Calculated properties

1. columnar-ordered La-substituted wurtzite AlN (La on 25% of cation sites, filled columns parallel to the c axis), no applied stress or strain, modeled with an Al36La12N48 cell: r2SCAN+rVV10 mean Bader charge on Al atoms 2.47 e, mean Bader charge on La atoms 1.82 e, mean Bader charge on N atoms -2.31 e
2. isolated neutral Mg–P diatomic system, lowest potential curve found, separated-atom asymptote set to zero: scalar-relativistic CCSD(T) (remark: not checked against measurements) energy relative to the separated atoms at R = 0.4 Å 874.6 eV, energy relative to the separated atoms at R = 0.45 Å 674.5 eV, energy relative to the separated atoms at R = 0.5 Å 522.5 eV, energy relative to the separated atoms at R = 0.6 Å 295.3 eV, energy relative to the separated atoms at R = 0.7 Å 173.5 eV, energy relative to the separated atoms at R = 0.8 Å 107.7 eV
3. clean (110) surface of RuAl, C atom (in C4H4S; bonded to H, C and S, and to Al and Ru of the surface) of reacted thiophene (rearranged), adsorbed at an areal density of 1.00/nm²: RPBE ΔSCF on r2SCAN+rVV10 geometries (remark: not checked against measurements; other products may be lower) core-level C 1s binding-energy shift (relative to C bonded to H, C and S in gaseous thiophene, after adding the adsorbate-free surface's work function) -1.61 eV
4. amorphous HfO2 with 6.7 OH per nm², then modified (OH replaced by Cl: 0.8 per nm²), recoil ejection of Cl from the surface, single recoil event of 6.414 eV, outermost Cl knocked outward at 0° to the surface normal, 1 Cl-Hf bond to the substrate, 1.19 nm² supercell at 0 K: r2SCAN molecular dynamics (remark: the fragment may still share charge with the slab where its flight was stopped; a learned potential made the glass) instantaneous restoring force experienced by Cl at time 8.8 fs 1.69 eV/Å, instantaneous restoring force experienced by Cl at time 17.8 fs 1.71 eV/Å, instantaneous restoring force experienced by Cl at time 28.3 fs 1.40 eV/Å, instantaneous restoring force experienced by Cl at time 38.8 fs 1.12 eV/Å, instantaneous restoring force experienced by Cl at time 50.8 fs 0.90 eV/Å
5. gas-phase dissociative electron attachment e⁻ + InH2(NEt2) → InH(NEt2) + H⁻: PBE0-D3(BJ)//ωB97X-D3(BJ) (remark: not checked against measurements) thermochemical threshold at 0 K 2.31 eV
6. HfZrO4 [Cmmm], Mg on Zr's site: r2SCAN with HSE06 band edges + a polaron self-interaction correction ZPL (e⁻ capture at q = -1) 4.38 eV, relaxation energy for electron capture in charge state -1 1.42 eV, average phonon energy ⟨ħω⟩ for electron trapping at a defect of charge -1 50 meV, Huang–Rhys factor S (lower bound, electron capture, q = -1) 28.3, classical nonradiative multiphonon (NMP) barrier for electron capture in charge state -1 1.54 eV, emission FWHM at room temperature for electron capture in charge state -1 0.73 eV
7. gaseous NiCpH⁻, doublet, anion of: (cyclopentadienyl)hydridonickel: ωB97X-D3(BJ) Hirshfeld charge on Ni -0.16 e, q_Hirshfeld(Cp) -0.59 e, Hirshfeld charge on the terminal H atom bonded to the central Ni -0.25 e, spin population (Hirshfeld) of the nickel atom 0.96, cyclopentadienyl ligand spin population from Hirshfeld analysis 0.04, Hirshfeld Nα − Nβ for the terminal H on the central Ni 0.00
8. SiH/Mo(111) adsorption system: RPBE//rev-vdW-DF2 (remark: the same calculation in rev-vdW-DF2 missed its lab check) formation energy referenced to gas-phase SiH4 and H2 -1.69 eV
9. ZrO2(-111) (monoclinic, hydroxylated, bridging OH at 4.5 nm⁻²), C atom (in C9H17N2O3Zr; bonded to 3 H and N; one of 4 alike) of the adsorbed product of the step O-Zr(C5H5)(NMe2)2* + O3 → O-Zr(NMe2)2(C5H5O3)* (earlier: ZrCp(NMe2)3 binds at O-H and loses NMe2 as HNMe2), adsorbed at an areal density of 0.75/nm²: r2SCAN on r2SCAN+rVV10 geometries (remark: the product may have lower forms) C Bader charge (ground state) 0.37 e, final-state Bader charge of C, including the core-hole charge -0.77 e, number of electrons gained by the adsorbate on core-hole formation from Bader analysis, which overestimates the charge transfer 0.16, max–min spread in initial-state C 1s chemical shifts among like atoms 0.38 eV
10. low-density a-InGaZnO4 (ρ = 5.24 g/cm³), O atom (bonded to 1 In, 1 Ga and 1 Zn; 2.87 Å from the defect) at an O vacancy (charge +2; the missing O was bonded to 2 In, 1 Ga and 1 Zn; nearest metals Zn at 1.9 Å, Ga at 2.0 Å, In at 2.3 Å, In at 3.1 Å and In at 3.6 Å): HSE06 on r2SCAN geometries (remark: such values missed their lab check; a learned potential made the glass; includes a lasting rearrangement of the glass) ¹⁷O NMR quadrupolar coupling parameter C_Q 4.84 MHz
11. a single Ru adatom at a B step (with a triangular microfacet), with Co in every third site of its edge, of Ru(0001): transition-state theory on RPBE with PBEsol's prefactor (remark: the same calculation in r2SCAN+rVV10 missed its lab check on barriers; functionals disagree on its spin; the added element's arrangement is assumed) periphery-diffusion hopping rate per path along the foot of the step at 25 °C 770 s⁻¹, periphery-diffusion hopping rate per path along the foot of the step at 100 °C 55000 s⁻¹, periphery-diffusion hopping rate per path along the foot of the step at 250 °C 7.2e+06 s⁻¹, periphery-diffusion hopping rate per path along the foot of the step at 400 °C 1.1e+08 s⁻¹
12. an O vacancy in amorphous In-Ga-Zn oxide (In:Ga:Zn = 1:2:1), 171-atom sample no. 8: r2SCAN + transition-state theory (remark: a learned potential made the glass; not checked against measurements; corrected for the glass's own relaxation) log10 of the defect diffusion coefficient in cm²/s for charge state +2 at 100 °C -19.5, log10 of the defect diffusion coefficient in cm²/s for charge state +2 at 200 °C -15.7, log10 of the defect diffusion coefficient in cm²/s for charge state +2 at 300 °C -13.2, log10 of the defect diffusion coefficient in cm²/s for charge state +2 at 400 °C -11.5